Computed values

Crystal & Symmetry & System & Functional & Result \\
\hline
tetragonal Mn2CuGa & P4/nmm & compare: mixture & RPBE against the same mixture & E_RPBE(compound) − E_RPBE(competing-phase mixture) -11 meV/atom \\
monoclinic InSiI5 & P21/m & - & r2SCAN & calculated density 4.18 g/cm³; E_hull (compound itself excluded from the hull) 41 meV/atom; atomization energy per atom 2.39 eV per atom \\